As measured, HfAl (Cmcm) has a density of 9.07 g/cm³ (Bf type, powder, X-ray density from cell). CrB-type HfAl [Cmcm, orthorhombic] was studied in r²SCAN, where its density ρ equals 9.08 g/cm3, its ΔE vs. competing phases equals 21 meV per atom and its D(E_F) equals 0.51 per eV per atom.

Within r²SCAN, MgBe2N2 [P-3m1, trigonal] is found to have a density ρ of 3.09 g/cm3, a ΔE vs. competing phases of -93 meV per atom and a cohesive energy E_c of 4.99 eV atom⁻¹.

Within r²SCAN+rVV10, LiLa(CN2)2 [P21/m, monoclinic] is found to have a density ρ of 3.72 g/cm3, a ΔE vs. competing phases of -13 meV per atom and a cohesive energy E_c of 5.97 eV atom⁻¹.

sodium orthotitanate [P-1, triclinic] was studied in r²SCAN, where its density ρ equals 2.70 g/cm3, its ΔE vs. competing phases equals -63 meV per atom and its cohesive energy E_c equals 4.57 eV atom⁻¹.

BaMg2S3 [Cmcm] was studied in r²SCAN+rVV10, where its density ρ equals 3.43 g/cm3, its ΔE vs. competing phases equals 72 meV per atom and its cohesive energy E_c equals 4.39 eV atom⁻¹.

When HgCd4S5 (phase not stated) is measured, the density is 5.492 g/cm³ (orthorhombic, X-ray density from lattice parameters). Within r²SCAN, HgCd4S5 [R3m, rhombohedral] is found to have a density ρ of 5.28 g/cm3, a ΔE vs. competing phases of 10 meV per atom and a cohesive energy E_c of 2.64 eV atom⁻¹.

Within HSE06, La4Ge3 [I-43d, cubic] is found to have a density ρ of 6.18 g/cm3 and a ΔE vs. competing phases of -45 meV per atom.

Within r²SCAN, A15 Nb3Ga [Pm-3n, cubic] is found to have a density ρ of 8.41 g/cm3, a ΔE vs. competing phases of 45 meV per atom, a cohesive energy E_c of 5.75 eV atom⁻¹ and a D(E_F) of 1.54 per eV per atom.

Within r²SCAN+D4, Ga4TeSe3 [P63mc] is found to have a density ρ of 5.12 g/cm3 and a ΔE vs. competing phases of 25 meV per atom.

Within r²SCAN, In4PbBi3 [I4/mcm, tetragonal] is found to have a density ρ of 9.02 g/cm3, a ΔE vs. competing phases of 96 meV per atom, a cohesive energy E_c of 2.38 eV atom⁻¹ and a D(E_F) of 0.41 per eV per atom.

Ca2AlGe3 [Pnma, orthorhombic] was studied in r²SCAN, where its density ρ equals 3.94 g/cm3, its ΔE vs. competing phases equals 21 meV per atom, its cohesive energy E_c equals 3.80 eV atom⁻¹ and its D(E_F) equals 0.18 per eV per atom.

BaNdGaO4 [P212121] was studied in r²SCAN+rVV10, where its density ρ equals 6.75 g/cm3 and its ΔE vs. competing phases equals -26 meV per atom.

Y2Ga3 [Cmcm] was studied in r²SCAN, where its density ρ equals 5.81 g/cm3, its ΔE vs. competing phases equals 0 meV per atom, its cohesive energy E_c equals 4.12 eV atom⁻¹ and its D(E_F) equals 0.42 per eV per atom.

K4MgF6 [R-3c, rhombohedral] was studied in r²SCAN+rVV10, where its density ρ equals 2.78 g/cm3, its ΔE vs. competing phases equals 28 meV per atom and its cohesive energy E_c equals 4.22 eV atom⁻¹.

Within r²SCAN+U, Co3(C2O4)(SeO3)2 [C2/m, monoclinic] is found to have a density ρ of 4.12 g/cm3 and a ΔE vs. competing phases of 102 meV per atom.

Within r²SCAN, silver metagermanate [P212121, orthorhombic] is found to have a density ρ of 6.50 g/cm3, a ΔE vs. competing phases of 15 meV per atom and a cohesive energy E_c of 4.00 eV atom⁻¹.

Within r²SCAN+rVV10, neodymium antimonide [Fm-3m, cubic] is found to have a density ρ of 6.84 g/cm3, a ΔE vs. competing phases of -262 meV per atom and a D(E_F) of 0.11 per eV per atom.

Ca3CrS5 [P63/mcm, hexagonal] was studied in r²SCAN, where its density ρ equals 3.13 g/cm3, its ΔE vs. competing phases equals 168 meV per atom, its cohesive energy E_c equals 4.48 eV atom⁻¹ and its D(E_F) equals 0.06 per eV per atom.

Within r²SCAN, CuAu-I-type MnPd is found to have a density ρ of 9.09 g/cm3, a ΔE vs. competing phases of -79 meV per atom, a cohesive energy E_c of 4.21 eV atom⁻¹ and a D(E_F) of 0.12 per eV per atom.

In the lab, LiBi (P4/mmm) shows a density of 7.43 g/cm³ (tetragonal, X-ray). LiBi [P4/mmm, tetragonal] was studied in r²SCAN+rVV10, where its density ρ equals 7.63 g/cm3, its ΔE vs. competing phases equals 11 meV per atom, its cohesive energy E_c equals 2.49 eV atom⁻¹ and its D(E_F) equals 0.31 per eV per atom.

BiScS3 [R3c, rhombohedral] was studied in r²SCAN, where its density ρ equals 4.84 g/cm3, its ΔE vs. competing phases equals 38 meV per atom and its cohesive energy E_c equals 4.31 eV atom⁻¹.

PdIn2 [Fm-3m] was studied in r²SCAN, where its density ρ equals 8.54 g/cm3, its ΔE vs. competing phases equals 9 meV per atom, its cohesive energy E_c equals 3.45 eV atom⁻¹ and its D(E_F) equals 0.37 per eV per atom.

BiTeO4 [Cc, monoclinic] was studied in r²SCAN+rVV10, where its density ρ equals 8.05 g/cm3, its ΔE vs. competing phases equals -13 meV per atom and its cohesive energy E_c equals 4.04 eV atom⁻¹.

Hf3MoC4 [R-3m, rhombohedral] was studied in r²SCAN, where its density ρ equals 11.88 g/cm3, its ΔE vs. competing phases equals 64 meV per atom, its cohesive energy E_c equals 7.70 eV atom⁻¹ and its D(E_F) equals 0.21 per eV per atom.